crystal & space group & case & method & remark & result \\
\hline
protolytic cleavage of a ligand from InCl3 by CH3C(O)OH yielding In(CH3C(O)O)Cl2 and HCl in the gas phase & - & - & ωB97X-D3(BJ) & - & reaction entropy ΔSr (298 K, 1 bar) -26.6 J/(mol K); change in zero-point energy on reaction -11.6 kJ mol⁻¹ \\
α-cristobalite SiO2(101) surface with 4.9 single silanol groups per nm² & - & band of the bend of OH bonded to Ru and Si (one mode per cell) at the reacting site after the step O-Ru(C5H5)* + HCOOH → O-Ru(O2CH)* + CpH (earlier: RuCp2 binds at O-H and loses Cp as CpH), simulation cell of 1.6 nm² & r²SCAN+rVV10 & such values missed their lab check in r2SCAN+rVV10; the product may have lower forms & harmonic frequency 1040 cm^-1 \\
Ir1 O2 & P4_2/mnm, tetragonal & gold interstitial defect & r²SCAN & not checked against measurements & heat of solution of Au from bulk gold 7.20 eV \\
clean p(2×2)-reconstructed Ge(100) surface with asymmetric (buckled) dimers after uptake of 1.6 I atoms/nm² & - & removal of one surface atom as GeI(g), cell area 1.28 nm² & HSE06//r²SCAN+rVV10 & not checked against measurements; an upper bound & lowest removal energy found among the sites, with any ligands supplied by the surface 3.99 eV \\
ordered In0.5Al0.5P & P-4m2, tetragonal & lithium interstitial defect & DD-RSH-CAM & a lower state may be missing; this method missed its lab check & highest stable charge q 1 e; lowest stable charge state 0.00 e \\
alpha-Al2O3 & R-3c & Ga on Al's site next to Zn on Al's site, charge +1, spin 1, about C1 symmetry, nucleus: O with 3 Al at 1.89 to 1.96 Å and 1 Zn at 2.07 Å, 2.63 Å from the atom with the most spin & r²SCAN on HSE06 geometries & HSE06, which gave the structure, may spread the hole too far & eQV_zz/h at the ¹⁷O nucleus -4.24 MHz; Voronoi spin population of the atom 0.252 electrons \\
zinc-blende GaP & F-43m & Si on Ga's site next to interstitial H, charge 0, C3v symmetry & r²SCAN & - & Si–H bond length at the defect (64-site supercell, single k-point) 1.532 angstrom; net μ_spin 0 μ_B \\
H_i in a-Ga-Zn-O (Ga:Zn = 5:1) & - & independent structural model 6 with 174 atoms & HISS + transition-state theory with r²SCAN prefactors & a learned potential made the glass; the activation energy is too high, to judge by measurements & base-10 logarithm of the defect diffusivity in cm²/s at 100 °C, Fermi energy at the conduction band edge, with trapping at charge -1 -26.8; base-10 logarithm of the defect diffusivity in cm²/s at 200 °C, Fermi energy at the conduction band edge, with trapping at charge -1 -21.4; base-10 logarithm of the defect diffusivity in cm²/s at 300 °C, Fermi energy at the conduction band edge, with trapping at charge -1 -17.8; base-10 logarithm of the defect diffusivity in cm²/s at 400 °C, Fermi energy at the conduction band edge, with trapping at charge -1 -15.3 \\
N on the O site near the a-SiO2/a-InGaZnO4 heterointerface (interface model 2) & - & 1.5 angstroms inside the InGaZnO4 (amorphous) from interface 1 & HISS & one site in one model; the defect moves or rebonds away from this site; an unsure charge correction; the same calculation in HSE06 missed its lab check & (+4/+1) charge transition level above the VBM of amorphous InGaZnO4 2.37 eV; (+4/0) charge transition level above the VBM of amorphous InGaZnO4 2.40 eV \\
amorphous indium zinc oxide with an atomic In:Zn ratio of 1:3 & - & Zn atom (bonded to 4 O; 2.48 Å from the defect) at interstitial H (charge +1; as a hydroxyl; nearest metals Zn at 2.4 Å, In at 2.5 Å, Zn at 2.5 Å, In at 2.6 Å and Zn at 3.0 Å) & LAK on r²SCAN geometries & such values missed their lab check; a learned potential made the glass & ⁶⁷Zn NQCC (C_Q) 18.4 MHz \\
amorphous HfO2 with 6.7 F per nm² & - & surface Hf atom (bonded to 3 O and 3 F, and to C of the adsorbate; 2.7 Å below the adsorbate-free surface's top heavy atom) beside intact adsorbed CO, coverage 0.84 per nm² & r²SCAN+rVV10 & one small patch, and a learned potential made the glass; the surface is metastable, as it has a lower form & smallest bonded Hf–O distance 1.95 angstrom; Hf-O bond length (max) 2.03 angstrom; smallest bonded Hf–F distance 2.20 angstrom; Hf-F bond length (max) 2.25 angstrom; surface–adsorbate Hf–C bond length 2.54 angstrom \\
SiF3CH3* dissociation to SiF2CH3* and F* on Mo/Si-terminated t-MoSi2(110) & - & - & optB88-vdW//rev-vdW-DF2 & not checked against measurements & ΔEr (each adsorbed species calculated separately) -0.05 eV \\
zinc-blende GaAs & - & complex of oxygen substituting for arsenic and a hydrogen interstitial defect, charge +1, spin 1/2, about Cs symmetry, nucleus: Ga with 4 As at 2.45 to 2.46 Å, 3.95 Å from the atom with the most spin & HSE06 & this charge is never the stable one; the isotropic part lacks core polarization & smallest-magnitude principal value of the ⁶⁹Ga hyperfine tensor 82.2 MHz; middle principal value of A(⁶⁹Ga) by magnitude 83.8 MHz; ⁶⁹Ga A-tensor eigenvalue of largest magnitude 99.7 MHz \\
reduced-density amorphous InGaZnO4 (ρ = 5.24 g cm⁻³) & - & O atom (bonded to 1 Ga and 2 Zn; 3.03 Å from the defect) at an O vacancy holding two H (charge 0; as two H on metals; the missing O was bonded to 1 In, 1 Ga and 1 Zn; nearest metals Ga at 1.7 Å, Zn at 2.0 Å, In at 2.6 Å, Zn at 3.0 Å and In at 3.6 Å) & r²SCAN & such values missed their lab check; a learned potential made the glass; includes a lasting rearrangement of the glass & C_Q(¹⁷O) 4.22 MHz; EFG asymmetry parameter η 0.68 \\
monoclinic ZrO2 & - & iridium substituting for zirconium, charge +2, spin 3/2, about C1 symmetry, nucleus: O with 1 Ir at 1.93 Å and 2 Zr at 2.14 Å, 1.93 Å from the atom with the most spin & HSE06 & - & ¹⁷O A_iso -4.38 MHz; A_dip(¹⁷O) (A∥ = A_iso + 2A_dip) -5.49 MHz; eQV_zz/h at the ¹⁷O nucleus -5.42 MHz; EFG asymmetry parameter η 0.19; Voronoi spin population of the atom 0.121 electrons; spin-up minus spin-down s occupation in the atom's PAW sphere 0.002 electrons \\
GaAs (F-43m) with Hf on 1.56% of the Ga sites (3.4×10²⁰ cm⁻³) & - & periodic array of neutral dopants, at the undoped r2SCAN lattice, no spin-orbit coupling & TASK on r²SCAN geometries & the same calculation in HSE06 missed its lab check & calculated ΔEg on doping (host-like band edges) 0.067 eV \\